Simulation summary

Within the RPA on formation and cohesion (on r2SCAN's orbitals), AlN5Nb4 [P63/mmc] is found to have a RPA formation energy of -1.28 eV atom⁻¹ and a RPA cohesive energy of 6.77 eV atom⁻¹.
Sr2PaN3 [C2/m] was studied in the RPA on formation and cohesion (on r2SCAN's orbitals), where its RPA formation energy equals -1.43 eV atom⁻¹.
C2Hf2N2NbY [R-3m] was studied in the RPA on formation and cohesion (on r2SCAN's orbitals), where its RPA formation energy equals -1.41 eV atom⁻¹ and its RPA cohesive energy equals 7.37 eV atom⁻¹.
Within the RPA on formation and cohesion (on r2SCAN's orbitals), CuMgTh [P-62m] is found to have a RPA formation energy of -0.12 eV atom⁻¹.